Within RPBE on r2SCAN+rVV10 geometries, one K adatom on free-standing monolayer 1H-MoS$_2$ with one Mo replaced by Nb (remark: the same calculation in r2SCAN+rVV10 missed its lab check) is found to have a binding energy (at its deepest site, against the free atom, positive if bound) of 3.14 eV, an energy relative to the free atom (at the transition state for passing through) of 9.03 eV, an energy relative to an adatom on the pristine sheet (at its deepest site) of -1.92 eV and an energy relative to an adatom on the pristine sheet (at the transition state for passing through) of 10.25 eV.
an isolated Mo atom on suspended defect-free single-layer h-BN, strained 2% biaxially in tension was studied in r2SCAN+rVV10 (remark: this method missed its lab check), where its binding energy (at its deepest site, against the free atom, positive if bound) equals 0.26 eV, its energy relative to the free atom (at the transition state for passing through) equals 5.28 eV, its energy relative to bulk Mo (at its deepest site) equals 5.73 eV and its energy relative to bulk Mo (at the transition state for passing through) equals 11.27 eV.
Within RPBE on r2SCAN+rVV10 geometries, a single Na atom on unsupported monolayer hexagonal BN with one B vacancy at 2% equibiaxial tensile strain (remark: the same calculation in r2SCAN+rVV10 missed its lab check) is found to have a binding energy (at its deepest site, against the free atom, positive if bound) of 3.75 eV, an energy relative to the free atom (at the transition state for passing through) of -0.83 eV, an energy relative to an adatom on the pristine sheet (at its deepest site) of -3.78 eV and an energy relative to an adatom on the pristine sheet (at the transition state for passing through) of -0.85 eV.
one Pb atom on free-standing graphene with a divacancy whose 4 rim atoms are replaced by N was studied in r2SCAN+rVV10 (remark: this method missed its lab check), where its binding energy (at its deepest site, against the free atom, positive if bound) equals 4.70 eV, its energy relative to the free atom (at the transition state for passing through) equals 0.29 eV, its energy relative to bulk Pb (at its deepest site) equals -1.60 eV, its energy relative to bulk Pb (at the transition state for passing through) equals 3.39 eV, its energy relative to an adatom on the pristine sheet (at its deepest site) equals -4.23 eV and its energy relative to an adatom on the pristine sheet (at the transition state for passing through) equals 0.76 eV.